compound  case  theory  remark  lower limit of log10 of the uptake-rate ratio Cu(111)/HfO2 at 150 °C  lower limit of log10 of the uptake-rate ratio Cu(111)/HfO2 at 250 °C  upper limit of log10 of the uptake rate on Cu(111) over that on HfO2 at 150 °C  upper limit of log10 of the uptake rate on Cu(111) over that on HfO2 at 250 °C
bare Cu(111) versus amorphous HfO2 with 6.7 OH per nm²  initial uptake of HfCl4 after the inhibitor (dimethylamino)trimethylsilane (100 Pa; a full layer wherever it stays), precursor at 10 Pa  transition-state theory on rev-vdW-DF2//r2SCAN+rVV10 (no better than guessing on published processes)  this method missed its lab check on sticking probabilities; first steps on ideal surfaces, not a film's selectivity; one patch of a glass that a learned potential made; the limits are for a further step that takes 1 s or no time; this approach missed its lab check on selectivity; uptake on HfO2 may be too high  -7.7  -8.3  6.7  6.5